Simulation summary

compound  symmetry  case  method  remark  result
Sc3Rh7P4  C2/m  neutral P vacancy (5-fold site), supercell size: 28 atoms  HSE06 hybrid DFT  -  DOS within ~0.4 eV of EF 0.335 states/eV per atom
Sb2STe2  -  neutral S vacancy (3-fold site) in a sheet, supercell size: 40 atoms  HSE06 hybrid DFT  doubtful: the cells may differ in a second way, such as a distortion that only some of them made, so their differences needn't come from the stated change  E_vac − E_CBM 4.18 eV
NaCaIrH6  F-43m  neutral Na vacancy, 72-atom cell, from the pure elements  TM  doubtful: it includes the strain energy of another functional's geometry  E_f 4.35 eV
CsRbAuCl(11-20) slab  R3m  12.0 Å thick layer  HSE06 hybrid DFT  -  calculated energy gap 3.13 eV